Simulation summary

PBE run on CuAl2SiO6 (P-6m2), at 3 GPa finished: density of states within about 0.2 eV of the Fermi level = 0.164 states/eV per atom
LDA run on ReWSe4 (P-6m2) finished: density of states within about 0.2 eV of the Fermi level = 0.557 states/eV per atom
PBEsol run on Tl (P63/mmc), at 3 GPa finished: density of states within about 0.2 eV of the Fermi level = 0.423 states/eV per atom, mean Fermi velocity = 11.40 10⁵ m/s
LDA run on TiTaSi2 (Cmmm) finished: density of states within about 0.2 eV of the Fermi level = 0.517 states/eV per atom, mean Fermi velocity = 4.512 10⁵ m/s